According to PBEsol, a 2D form of ordered Sn0.75Ge0.25Te0.5S0.5Se (remark: doubtful: the cell and its end members may not have kept one structure) has a mixing energy relative to isostructural Sn3GeS4Se4 and Sn3GeTe4Se4 sheets of 3.756 meV per atom.
According to LDA, a 2D form of ordered Sn0.75Ge0.25Te0.75S0.25Se (remark: doubtful: the cell and its end members may not have kept one structure) has a mixing energy relative to isostructural Sn3GeS4Se4 and Sn3GeTe4Se4 sheets of 0.905 meV per atom.